Computed values

A (0001)-oriented film of Cu2Al3 (roughly 10 angstroms thick) was studied in PBE, where its density of states N(E) averaged over approximately EF ± 0.2 eV equals 0.374 states/eV per atom.
ZnPb (Pm-3m, no. 221) was studied in RPBE, where its density of states N(E) averaged over approximately EF ± 0.2 eV equals 0.478 states/eV per atom and its mean magnitude of the group velocity on the Fermi surface equals 12.06 10⁵ m/s.